SrB<sub>2</sub>SiS<sub>6</sub> in P1, #1 / r2SCAN+D4 / directionally averaged hole effective mass (harmonic mean) 1.634 mₑ
1T-HfS2 in P-3m1, +3% uniaxial strain along [1-100], other dimensions held / rev-vdW-DF2 / energy relative to the unstrained structure 8.154 meV/atom / stress along the uniaxial loading direction (positive for tension) 4.004 GPa
CdMgZnSSe<sub>2</sub> in Cc, #9 / DFT-HSE06 / V/N 25 Å³/atom
K2Ba2AsP in P-4m2 / DFT-PBEsol (remark: without LO-TO splitting) / maximum zone-center phonon frequency (no LO-TO splitting) 189 cm⁻¹
Hg<sub>4</sub>As<sub>5</sub>P<sub>3</sub> in P1, #1 / PET-OMat-S (machine-learned potential) / V/N 27 Å³/atom
AgSnI<sub>3</sub> in P1, #1 / DFT-PBEsol (remark: doubtful) / ε<sub>s</sub> 36
SnGe3 in R-3m, +3% uniaxial strain along [11-20], other dimensions held / DFT-r2SCAN / lowest zone-center optical phonon frequency (negative if imaginary) 40.58 cm⁻¹
AuBe5-type ZrNi<sub>5</sub> / DFT-r2SCAN / spin polarisation in the vicinity of the Fermi level -55.14 % / maximum local spin moment 0.671 μB
Cr<sub>2</sub>FeAl in Pmmm, #47, -1.2% biaxial strain in the (001) plane / PBEsol+DMFT / largest persistent d-electron local moment in the paramagnet 0.451 μB / largest instantaneous d-shell magnetic moment 2.023 μB / effective mass enhancement 1.504
In<sub>3</sub>GaSbPAs<sub>2</sub> in Cm, #8 / r2SCAN0 / V/N 27 Å³/atom
ZrCuIn in F-43m / GAM / bulk modulus 81 GPa
PtGe2 in Pnnm, +2% biaxial strain in the (001) plane, other dimensions held / DFT-r2SCAN / density of states within about 0.2 eV of the Fermi energy 0.367 states/eV per atom / energy relative to the unstrained structure 15.16 meV/atom / mean biaxial stress (tension positive) 6.507 GPa
La<sub>2</sub>YScO<sub>6</sub> in R3, #146 / rVV10 (remark: doubtful: it includes the strain energy of another functional's geometry) / formation energy per atom -3.7 eV/atom
Ni<sub>2</sub>Te in Cmcm, #63, +1.5% biaxial strain in the (010) plane / DFT-HSE06 / density of states within about 0.2 eV of the Fermi energy 0.525 states/eV per atom
Sr<sub>3</sub>BrCl<sub>5</sub> in Amm2, #38 / DFT-PBEsol / bulk modulus 28 GPa
Lu<sub>2</sub>N in R-3m, #166, on the lattice of Sc2N / r2SCAN+SOC / density of states within about 0.2 eV of the Fermi energy 0.510 states/eV per atom / average band velocity magnitude at E<sub>F</sub> 4.230 10⁵ m/s
Ag<sub>2</sub>PbBr<sub>4</sub> in C2/m, #12 / DFT-r2SCAN (remark: doubtful: it relaxed to a cell whose proportions differ from the given one's by over 8%; without LO-TO splitting) / maximum zone-center phonon frequency (no LO-TO splitting) 153 cm⁻¹
KHI<sub>2</sub> in R-3m, #166 / DFT-PBEsol / electron band mass 0.45 mₑ
RbAsS2 in Cc / TPSS (remark: doubtful: it includes the strain energy of another functional's geometry) / formation energy per atom -0.7 eV/atom
LuMgNO in P4/mmm, #123, +3% biaxial strain in the (110) plane, other dimensions held / DFT-r2SCAN / average nearest-neighbour interatomic distance 2.299 Å / shortest bond length from Mg to its first coordination sphere 2.299 Å / largest Mg–ligand distance in the first coordination shell 2.375 Å
Sc6GaN7 in I4/mmm / DD-RSH-CAM / theoretical minimum direct band gap 1.232 eV
V3Zn in Pm-3n / DFT-HSE06 / V/N 13 Å³/atom
barium aluminum niobate (Ba<sub>2</sub>AlNbO<sub>6</sub>) in P4/mmm, #123 / DFT-PBEsol / Debye temperature from elastic constants 586.4 K
Li3H2F in Immm / DFT-HSE06 / theoretical band gap 5.6 eV